Q: What does r²SCAN+rVV10 give for intralayer Li interstitial in free-standing monolayer 2H-MoTe₂ (remark: the same atoms are lower as another defect; not checked against measurements)?
A: The E_form (neutral, bcc Li reference) is 1.14 eV.

Q: What does r²SCAN+rVV10 give for an adatom of O on free-standing monolayer WSe2 (2H) under 2% biaxial compression (remark: the same atoms are lower as another defect; not checked against measurements)?
A: The E^f[D^0] with O₂(g) as the reservoir is 0.48 eV.

Q: What does rev-vdW-DF2 give for Zn on Mo's site in free-standing monolayer 2H-MoS2 (remark: a lower bound, as the guest's own compounds aren't counted; not checked against measurements)?
A: The Mo-rich formation energy for charge state q = 0, with zinc supplied from its hcp metal is 5.44 eV and the S-rich formation energy for charge state q = 0, with zinc supplied from its hcp metal is 2.77 eV.